First-principles data

[r2SCAN+rVV10] pristine cubic TaN(100), distorted, reaction SiMe2(NMe2)2 → C6H17N2Si* + H* (by C-H scission, with the H going to the surface's N; SiMe2(NMe2)2 = bis(dimethylamino)dimethylsilane), 1.54 nm² supercell (remark: a structure isn't fully relaxed; the ideal slab's distortion is peculiar to this cell): qB(reacting Ta, TS) from Bader charge analysis = 1.70 e, qB(reacting N, TS) from Bader charge analysis = -1.72 e, qB(reacting C, TS) from Bader charge analysis = -1.14 e, qB(reacting H, TS) from Bader charge analysis = 0.32 e